Computed values

formula & space group & case & method & lowest optical phonon at the zone centre (negative if imaginary) [cm⁻¹] \\
\hline
BiSb3STe5 & Pm & +2.4% uniaxial strain along [001] & r²SCAN+D3(BJ) & 32.59 \\
BaAg2SnS2Se2 & C2 & -1% biaxial strain in the (001) plane & PET-OMat-S+D3(BJ) (machine-learned potential) & 35.33 \\
LuTaSe4 & P2/c, monoclinic & under uniaxial strain of -3% in the [010] direction & DFT (PBEsol) & 41.56 \\
AgInGeSe4 & I-4, tetragonal & under uniaxial strain of +1% in the [001] direction & MACE-MPA-0 (machine-learned potential) & 45.65 \\
Ba4Hg & I4/m, tetragonal & lattice parameters set to Ba4Zn values & DFT (PBEsol) & 47.44 \\
Sr2PtH4 & I4/mmm, tetragonal & biaxial ε∥ = -2%, (001) plane & hybrid DFT (HSE06) & 86.22 \\
HfTiS3Se & Cm & - & r²SCAN+D3(BJ) & 27.31 \\
Rb3Ag3Sb2 & R-3m & on the lattice of Cs3Ag3Sb2 & DFT (PBEsol) & 26.73 \\
3R-tantalum disulfide & - & uniaxially strained by -3% along [0001], zero transverse strain & r²SCAN+D3(BJ) & 235.9 \\
C15 NbCr2 & - & under uniaxial strain of -1.2% in the [110] direction & PET-OMat-S (machine-learned potential) & 188.9 \\
Li2HfBr6 & P-31m, trigonal & - & DFT (LDA) & 62.04 \\
Mg2Pb2SnS5 & R3m, rhombohedral & under uniaxial strain of +2.4% in the [0001] direction & MACE-MPA-0 (machine-learned potential) & 28.73 \\